Calculated properties

Calculations on a Ru substitutional on Ti in tetragonal SrTiO3 (I4/mcm) (charge 0, spin 1, about C1 symmetry, nucleus: Ti with 6 O at 1.87 to 2.04 Å, 3.92 Å from the atom with the most spin) with HSE06 (remark: hardly checked against measurements for such a metal; some of the distortion may be the host's own) yield an A_iso(⁴⁷Ti) of 0.90 MHz and an A_dip(⁴⁷Ti) (A∥ = A_iso + 2A_dip) of -0.04 MHz.
Calculations on a F substitutional on O neighboring an Y substitutional on Ti in anatase TiO2 (charge +1, spin 1/2, about C2v symmetry, nucleus: Ti with 6 O at 1.82 to 2.14 Å, 2.14 Å from the atom with the most spin, mean of 2 alike) with DD-PBE0 on HSE06 geometries (remark: a lower, rearranged state exists) yield an A_iso(⁴⁷Ti) of 2.56 MHz, an A_dip(⁴⁷Ti) (A∥ = A_iso + 2A_dip) of -0.14 MHz, a ⁴⁷Ti quadrupolar coupling constant of 28.2 MHz and a Voronoi spin population of the atom of -0.019 electrons.